When a (0001) slab of ScVNi₂Sn₂ (R3m, rhombohedral) (spin-unpolarized) is calculated with r²SCAN (remark: may be polar), the E_surf is 1.53 J m⁻².